DFT results

Task: estimate the DFT (PBE) result for the (111) surface plane of α′-InAg3 (No. 221) (9.6 Å film).
Answer: density of states within about 0.2 eV of the Fermi energy 0.390 states/eV per atom

Q: What does DFT (PBE) give for BC8 Sn?
A: The density of states within about 0.2 eV of the Fermi energy is 0.308 states/eV per atom.

Q: What does DFT-LDA give for the (111) surface plane of AuCu3-type Sn3Y (No. 221) (8.0 Å film) (remark: doubtful)?
A: The density of states within about 0.2 eV of the Fermi energy is 0.483 states/eV per atom.

Q: What does DFT (PBE) give for the (10-10) surface plane of Re2C (No. 194) (7.4 Å film)?
A: The density of states within about 0.2 eV of the Fermi energy is 0.597 states/eV per atom.

Q: What does DFT (PBEsol) give for Ni3N (No. 182)?
A: The density of states within about 0.2 eV of the Fermi energy is 0.610 states/eV per atom.

Task: estimate the revPBE+D3 result for ordered In0.5Al0.5As0.5Sb0.5 (No. 160) (remark: doubtful).
Answer: density of states within about 0.2 eV of the Fermi energy 0.029 states/eV per atom

Task: estimate the DFT (PBE) result for the (110) surface plane of NiPdGeSi (No. 25) (9.3 Å film).
Answer: density of states within about 0.2 eV of the Fermi energy 0.272 states/eV per atom

Q: What does DFT-LDA give for a (100) slab of CaN2 (about 9 Å thick)?
A: The density of states within about 0.2 eV of the Fermi energy is 0.550 states/eV per atom.

Task: estimate the DFT (PBEsol) result for the (110) surface plane of NiPd2Co (No. 47) (6.4 Å film).
Answer: density of states within about 0.2 eV of the Fermi energy 1.417 states/eV per atom and spin polarisation near the Fermi level -75.81 %

Task: estimate the DFT (PBEsol) result for the (110) surface of rock-salt ZrN (Fm-3m) (9.6 Å film).
Answer: density of states within about 0.2 eV of the Fermi energy 0.347 states/eV per atom

Q: What does WC give for the (110) surface plane of VTaC2 (No. 123) (4.3 Å film)?
A: The density of states within about 0.2 eV of the Fermi energy is 0.470 states/eV per atom.

Q: What does vdW-DF-cx give for the (110) surface plane of CrNb4N5 (No. 139) (8.6 Å film) (remark: not the ground state)?
A: The density of states within about 0.2 eV of the Fermi energy is 0.459 states/eV per atom, the spin polarisation near the Fermi level is 4.55 % and the maximum spin magnetic moment on a single atom is 2.538 μB.

Q: What does optB88-vdW give for the (110) surface plane of W3V2 (No. 12) (12.3 Å film)?
A: The density of states within about 0.2 eV of the Fermi energy is 0.814 states/eV per atom.

Q: What does r2SCAN meta-GGA give for the (001) surface plane of rock-salt TiC (No. 225) (8.6 Å film)?
A: The density of states within about 0.2 eV of the Fermi energy is 0.161 states/eV per atom.

Task: estimate the DFT (PBE) result for PdTiSi2 (No. 11).
Answer: density of states within about 0.2 eV of the Fermi energy 0.355 states/eV per atom

Q: What does DFT (PBE) give for the (100) surface plane of GaNi2HfAs (No. 107) (7.6 Å film)?
A: The density of states within about 0.2 eV of the Fermi energy is 0.690 states/eV per atom.

Q: What does r2SCAN meta-GGA give for a (110) slab of AlFe3 (about 8 Å thick, with Li for the outermost Fe)?
A: The density of states within about 0.2 eV of the Fermi energy is 0.449 states/eV per atom, the spin polarisation near the Fermi level is -16.72 % and the maximum spin magnetic moment on a single atom is 2.680 μB.

Q: What does DFT-LDA give for the (110) surface plane of Rh2LiAs (No. 225) (6.2 Å film)?
A: The density of states within about 0.2 eV of the Fermi energy is 0.436 states/eV per atom.

Task: estimate the r2SCAN meta-GGA result for bcc Cr.
Answer: density of states within about 0.2 eV of the Fermi energy 0.613 states/eV per atom and mean carrier speed at the Fermi energy 5.706 10⁵ m/s

Task: estimate the DFT (PBE) result for the (11-20) surface of CoAuIn2Al2 (R-3m) (6.3 Å film).
Answer: density of states within about 0.2 eV of the Fermi energy 0.646 states/eV per atom

Task: estimate the DFT (PBE) result for the (100) surface plane of VTa (No. 65) (6.4 Å film).
Answer: density of states within about 0.2 eV of the Fermi energy 1.597 states/eV per atom

Q: What does DFT (PBE) give for the (110) surface plane of Ru2CrLi (No. 225) (6.2 Å film) (remark: doubtful)?
A: The density of states within about 0.2 eV of the Fermi energy is 1.109 states/eV per atom.

Q: What does DFT (PBE) give for the (010) surface of TaWMo2 (Cmm2) (9.1 Å film)?
A: The density of states within about 0.2 eV of the Fermi energy is 0.805 states/eV per atom.

Task: estimate the PBE+D3(BJ) result for the (110) surface plane of CdAg2Li (No. 225) (4.6 Å film) (remark: doubtful).
Answer: density of states within about 0.2 eV of the Fermi energy 0.363 states/eV per atom